First-principles data

GdCuOSe (P4/nmm, No. 129), uniaxially strained by +2.25% along [100]; r2SCAN; theoretical band-gap energy 1.53 eV
barium cobalt nickel arsenide (BaCoNiAs$_{2}$) (I$\bar{4}$m2, No. 119), same cell size and shape as BaCoNiP$_{2}$; PBEsol; total magnetic moment per atom 0.17 Bohr magnetons per atom
cesium rubidium tungsten bromide (Cs$_{2}$RbWBr$_{6}$) (Fm$\bar{3}$m, No. 225); r2SCAN+D3(BJ); cell volume per atom 37.2 Å³ per atom
In2NSb (P3m1), on the lattice of In2NAs; r2SCAN; average nearest-neighbor distance 2.318 angstrom; Sb-site bond length averaged over the 4 nearest neighbours 2.666 angstrom